Calculated properties

Within HSE06 on r2SCAN geometries, In2O3 (Ia-3) with Se on 2.08% of the O sites (9.5×10²⁰ cm⁻³) (periodic array of neutral dopants, at the undoped r2SCAN lattice, no spin-orbit coupling) (remark: not checked against measurements) is found to have a calculated mean energy of the Se p level in the gap (above the valence band edge) of 0.61 eV, a calculated bottom of the Se p level in the gap (above the valence band edge) of 0.35 eV, a calculated top of the Se p level in the gap (above the valence band edge) of 0.87 eV, a filling of the Se p level in the gap of 100 % and a share on Se of the Se p level in the gap of 31 %.